Calculated properties

bismuth disulfide (BiS2) (P2_1) / r2SCAN+rVV10 / DOS effective mass m*_DOS (holes) 1.8 m0 / effective density of states for holes at T = 300 K 6.3e+19 cm^-3 / ΔE(VB1–VB2) 0.16 eV
HgAsS2 (C2) / r2SCAN+rVV10 / DOS effective mass m*_DOS (holes) 1.1 m0 / effective density of states for holes at T = 300 K 2.8e+19 cm^-3 / ΔE(VB1–VB2) 0.64 eV
Co2VS3 (cobalt vanadium sulfide) (P2_1/m) / r2SCAN+rVV10 / DOS effective mass m*_DOS (holes) 3.1 m0 / effective density of states for holes at T = 300 K 1.4e+20 cm^-3 / VB1–VB2 splitting in the spin channel of the VBM 0.00 eV
lutetium thiophosphate (LuPS4) (P2_1/c) / r2SCAN+rVV10 / DOS effective mass m*_DOS (holes) 2.2 m0 / effective density of states for holes at T = 300 K 8.3e+19 cm^-3 / ΔE(VB1–VB2) 0.12 eV
C10H18N2O6Zn2 (P2_1/c) / r2SCAN+rVV10 / DOS effective mass m*_DOS (holes) 3.4 m0 / effective density of states for holes at T = 300 K 1.5e+20 cm^-3 / ΔE(VB1–VB2) 0.00 eV
C2H14N2Nd2O16S4 (P2_1/c) / r2SCAN+rVV10 / DOS effective mass m*_DOS (holes) 11 m0 / effective density of states for holes at T = 300 K 9e+20 cm^-3 / ΔE(VB1–VB2) 0.00 eV
BaMnSn2F8 (barium manganese tin fluoride) (P-1) / r2SCAN+U+rVV10 / DOS effective mass m*_DOS (holes) 13 m0 / effective density of states for holes at T = 300 K 1.1e+21 cm^-3 / VB1–VB2 splitting in the spin channel of the VBM 0.18 eV
MnOSe (Pnma) / r2SCAN+rVV10 / DOS effective mass m*_DOS (holes) 3.2 m0 / effective density of states for holes at T = 300 K 1.5e+20 cm^-3 / VB1–VB2 splitting in the spin channel of the VBM 0.01 eV
Gd3BiO4I4 (Amm2) / r2SCAN+rVV10 / DOS effective mass m*_DOS (holes) 2.9 m0 / effective density of states for holes at T = 300 K 1.3e+20 cm^-3 / VB1–VB2 splitting in the spin channel of the VBM 0.02 eV
hafnium triselenide (HfSe3) (P2_1/m) / r2SCAN+rVV10 / DOS effective mass m*_DOS (holes) 1.7 m0 / effective density of states for holes at T = 300 K 5.8e+19 cm^-3 / ΔE(VB1–VB2) 0.00 eV
YPTeSe3 (P-1) / r2SCAN+rVV10 / DOS effective mass m*_DOS (holes) 0.83 m0 / effective density of states for holes at T = 300 K 1.9e+19 cm^-3 / ΔE(VB1–VB2) 0.63 eV
C22H34MnN6O12 (P-1) / r2SCAN+rVV10 / DOS effective mass m*_DOS (holes) 7.9 m0 / effective density of states for holes at T = 300 K 5.6e+20 cm^-3 / VB1–VB2 splitting in the spin channel of the VBM 0.34 eV / magnitude of the VBM offset between spin channels 1.72 eV
manganese tribromide (MnBr3) (P-1) / r2SCAN+U+rVV10 / DOS effective mass m*_DOS (holes) 11 m0 / effective density of states for holes at T = 300 K 8.9e+20 cm^-3 / VB1–VB2 splitting in the spin channel of the VBM 0.10 eV
ScTeI (Pmmn) / r2SCAN+rVV10 / DOS effective mass m*_DOS (holes) 0.76 m0 / effective density of states for holes at T = 300 K 1.7e+19 cm^-3 / ΔE(VB1–VB2) 0.23 eV
ZnIn2SeS3 (P2/m) / r2SCAN+rVV10 / DOS effective mass m*_DOS (holes) 1.2 m0 / effective density of states for holes at T = 300 K 3.5e+19 cm^-3 / ΔE(VB1–VB2) 0.01 eV
silicon ditelluride (SiTe2) (P2_1/c) / r2SCAN+rVV10 / DOS effective mass m*_DOS (holes) 0.68 m0 / effective density of states for holes at T = 300 K 1.4e+19 cm^-3 / ΔE(VB1–VB2) 0.17 eV